crystal; space group; case; theory; remark; result
tetragonal WSi₂; I4/mmm, no. 139; Fe interstitial migration; RPBE on r2SCAN geometries; "not checked against measurements; may not be converged with the cell's size; a lower path may be missing"; solution energy at the highest saddle (against bulk Fe) 6.06 eV
β-Ga₂O₃; C2/m, no. 12; complex of Li in an interstitial position and Be on the Ga site, charge 0, at a 4-fold site of Ga, Cs symmetry, local vibrational mode: the 2nd highest of 2, shared by the defect's Li and Be; r²SCAN; its lab check passed, but had no case like this; isotope shift of the harmonic wavenumber (⁶Li in place of ⁷Li at the defect's Li) 25.1 cm-1
reaction Pt(acac)2(g) + 2 AlH3(N(CH3)3)(g) → Pt(s) + 2 AlH2(acac)(g) + 2 N(CH3)3(g) + H2(g); -; acac: acetylacetonate; CCSD(T) with measured sublimation enthalpies; -; reaction enthalpy at 298 K -4.00 eV
reactant complex of the gas-phase abstraction Rh(EtCp)(cod) + H → Rh(cyclo[C(CH2CH2)CHCHCHCH])(cod) + H2; -; "doublet; cod: 1,5-cyclooctadiene"; PW6B95-D3(BJ)//ωB97X-D3(BJ); not checked against measurements; enthalpy at 298 K relative to the separated reactants -82.6 kJ/mol
reaction Ru(C6H6)(tmm)* → Ru(CH2C(CH)CH2)(C6H6)* + H* on Ru(0001) precovered with 10.1 O per nm²; -; 1.59 nm² cell, tmm: trimethylenemethane; harmonic transition-state theory on optB88-vdW//rev-vdW-DF2; "the same calculation in rev-vdW-DF2 missed its lab check on clean surfaces' barriers; may be too fast, as any rise to the separated fragments isn't counted"; "log10 of the forward rate constant in s⁻¹ (200 °C) 2.6; log10 of the forward rate constant in s⁻¹ (300 °C) 4.5; log10 of the forward rate constant in s⁻¹ (400 °C) 5.8"
Si-terminated TaSi₂(10-12) with one Ta atom 3.3 Å below the surface replaced by H; -; H off-centre in the vacancy, vacancy formation energy included; RPBE on rescaled rev-vdW-DF2 geometries; the same calculation in rev-vdW-DF2 missed its lab check on pure metals; "substitution energy (H taken from gaseous ½ H2, Ta returned to solid Ta) 3.42 eV; segregation energy (from the like site 4.2 Å deep, negative if this site is favored) -0.59 eV"
rock salt Zn0.67Mg0.33O with Na on 8.33% of the cation sites and compensating vacancies on 4.17% of the O sites; -; stress-free, one quasi-random Zn28Mg16Na4O46 cell; HSE06 on r2SCAN+rVV10 geometries; this method missed its lab check; calculated band gap (counting any defect levels) 2.67 eV
ZrSSe (S-Zr-Se from the bottom) on PtSe₂ bilayer sliding from AbC AbC to AbC BcA stacking; -; registry given bottom first, anions in caps, strained to a shared lattice constant a; r2SCAN+rVV10; not checked against measurements; "lattice constant 3.709 Å; biaxial strain of the PtSe2 layer 0.59 %; biaxial strain of the ZrSSe (S-Zr-Se from the bottom) layer -0.65 %; magnitude of the electrostatic potential step across a lone ZrSSe layer on this lattice 0.059 V; change in the electrostatic potential step (vacuum above minus below) -92.5 mV; switchable 2D polarization (half the magnitude of the change in the vertical dipole per area) 0.409 pC/m"
amorphous 1:3:6 indium-gallium-zinc oxide; -; O atom (neighbours Ga at 1.85 Å (which has 4 O), Zn at 1.90 Å (4 O), Zn at 1.91 Å (4 O)), pristine, quenched model 6, 1 eV broadening, energies calibrated against the measured ZnO peak; LAK with a full core hole on r2SCAN geometries; "such values missed their lab check; a learned potential made the glass"; "onset of the O K-edge absorption (where the cross-section reaches 0.25 Mb) 532.03 eV; centroid of the O K-edge absorption (over 528 to 548 eV) 538.61 eV; peak energy of the O K-edge absorption (1st of 2 peaks) 536.8 eV; peak energy of the O K-edge absorption (2nd of 2 peaks) 546.7 eV"
non-crystalline In-Zn oxide of metal composition In:Zn = 1:5; -; "O atom (bonded to 4 Zn; 2.78 Å from the defect) at an O vacancy (charge 0; the missing O was bonded to 1 In and 3 Zn; nearest metals Zn at 1.6 Å, Zn at 2.1 Å, Zn at 2.3 Å, In at 2.6 Å and Zn at 3.3 Å)"; r²SCAN; "such values missed their lab check; a learned potential made the glass"; "quadrupole coupling C_Q of ¹⁷O 2.13 MHz; field-gradient asymmetry η 0.83"
polar orthorhombic HfO₂ (space group 29) with a cation-site Ce fraction of 12.5%; -; biaxially strained (0%) (001) film, single Hf₂₈Ce₄O₆₄ SQS, coherent polarization reversal by exchange of the polar and nonpolar spacer layers; r²SCAN; not checked against measurements; "switching barrier 62.9 meV per formula unit; energy of the reversed state relative to the start, with the dopants left in place 6.3 meV per formula unit; spontaneous polarization (half the charge switched along c) 46.6 μC/cm²"
nickel interstitial in hydrogenated SiCN glass, 21 at.% hydrogen; -; charge -1 e, most stable site in each amorphous cell, cell-averaged; r²SCAN; "this method missed its lab check; the glass is a bond-switching model; the guest binds to a flaw of the glass in some cells"; distance from Ni to its nearest atom 1.90 Å
nitrogen dangling bond with three Ga neighbours plus an added F atom, near the interface of an Al₂O₃ on GaN(0001) stack; -; 1.2 Å inside GaN from interface 2, Al₂O₃/GaN on the (000-1) N face; HSE06; "one site in one model; the passivant doesn't stay bonded at the defect; the defect moves or rebonds away from this site; its depth differs with its charge; this method missed its lab check"; isotropic N-14 hyperfine coupling of the atom with the most spin (charge state -1) 34.2 MHz
a free-standing (101) film of 8 cation layers cut from polar orthorhombic (Pca21) HfO2; -; polar axis c, with 5 H2O taken up on each face per 36 Å² cell; one-shot HSE06 on r2SCAN+rVV10 orbitals and geometries; "not checked against measurements; some molecules are loosely bound and turn easily; sensitive to the arrangement of H; the k-mesh can miss a band edge"; ionisation energy (polarization's positive face) 4.40 eV
(101) surface of α-cristobalite SiO₂ with 4.9 Q³ silanols/nm²; -; "band of the rock of CH3 bonded to Si (mixed with the antisymmetric Si-C stretch of CH3 bonded to Si; the 3rd highest in wavenumber of 3 such; 2 modes per cell) at the reacting site before the step O-SiMe3* + MoO2Cl2 → O-MoO2Cl* + SiMe3Cl (earlier: SiMe3(NMe2) binds at O-H and loses NMe2 as HNMe2), 1.6 nm² per periodic cell"; PBEsol; "such values missed their lab check in r2SCAN+rVV10; less sure, as it couples to atoms that were held"; harmonic wavenumber (intensity-weighted mean) 641 cm-1
AlH2(N(CH3)2) adsorbed on Al/Ru-terminated RuAl(110); -; -; detailed balance with unit sticking on r2SCAN+rVV10//rev-vdW-DF2; "the same calculation in rev-vdW-DF2 missed its lab check on binding energies; the slab's lower magnetic state isn't used"; "log10 of the desorption rate constant in s⁻¹ (200 °C) -28.9; log10 of the desorption rate constant in s⁻¹ (300 °C) -21.0; log10 of the desorption rate constant in s⁻¹ (400 °C) -15.6"
alpha-As₂Te₃; -; Li on the As site, at the 4i position with 3 Te nearest neighbours at 2.67 Å on average; r2SCAN+rVV10; -; "Bader charge of the Li atom (defect charge 0) 0.90 e; Bader charge of the Li atom (defect charge -2) 0.88 e"
wet-etch step in which aqueous HF₂⁻ breaks the Ge-H bond of SiGe (modeled as the cluster Ge(GeH₃)(SiH₃)₂-H); -; with 3 extra water molecules treated explicitly, 1 mol L⁻¹ etchant, direct pathway involving no adduct; LC-ωPBE-D3(BJ)/SMD//B3LYP-D4; this method missed its lab check; "Gibbs energy of the reactant complex relative to the separated reactants (25 °C) 29.8 kJ/mol; Gibbs energy of the transition state relative to the separated reactants (Ge-F forms, Ge-H breaks and H transfer, 25 °C) 145.7 kJ/mol; Gibbs energy of the product complex relative to the separated reactants (25 °C) 38.9 kJ/mol"
orthorhombic Sb₂S₃; -; Zr on the Sb site, at the 4c position, 5 × S at ⟨d⟩ = 2.70 Å; DD-RSH-CAM; "a lower state may be missing; less sure for a partly filled d or f shell; this method missed its lab check"; "transition level above valence band (+1/-1) 1.41 eV; transition level below conduction band (+1/-1) 0.40 eV"
interstitial H near the interface of Si3N4 on GaN(1-100); -; 3.4 Å into the amorphous Si3N4 from interface 2, bonded to 1 N at charge +1, bonded to 1 Si at charge -1; HSE06; "one site in one model; the H stays a proton, with its electrons on the stack's own atoms"; "net spin moment (charge state 0) 1 μB; length of the H atom's shortest bond, to N (charge state 0) 1.041 Å; intrinsic atomic orbital (IAO) charge of the H atom (charge state 0) 0.23 e; largest Hirshfeld spin of one atom, on Si (charge state 0) 0.46 μB"
diamond (C); -; complex of a Mg substitutional and a Ge substitutional, charge -1, spin 1/2, about Cs symmetry, nucleus: C with 4 C at 1.52 to 1.55 Å, 4.27 Å from the atom with the most spin; PBEsol on HSE06 geometries; -; "isotropic ¹³C hyperfine coupling a 21.9 MHz; axial ¹³C hyperfine coupling b (A∥ = a + 2b) 1.07 MHz; net spin on the atom (in its Voronoi cell) 0.013 electrons"
Pt2Al3; P-3m1; free-standing 1.06 nm thick (01-12) film, 15 atomic layers; r²SCAN; -; density of states at the Fermi level 0.240 states/(eV atom)
a shorted capacitor of wurtzite Al0.86Sc0.14N (0001) between N-ended NbN(111) electrodes; -; 8 cation planes thick, ordered alloy with zigzag chains of the rarer cation, rock-salt NbN strained to fit the film, single domain; PBEsol on r2SCAN+rVV10 geometries; "the same calculation in HSE06 missed its lab check; an electrode reconstructed; an interface reacted"; "electron barrier (interface that the polarization points away from) 2.72 eV; electron barrier (interface that the polarization points toward) 2.17 eV; hole barrier (interface that the polarization points away from) 0.41 eV; hole barrier (interface that the polarization points toward) 0.96 eV"
α-AlF₃(01-12) at the pentacoordinated surface site; -; ligand transfer F* + HI → I* + HF, which hands I to a top Al atom (originally bonded to 5 F), 1.92 nm² slab cell; r2SCAN+rVV10; "this method missed its lab check on barriers; a lower path may exist; no saddle was found"; activation barrier (from the adsorbed state) 1.38 eV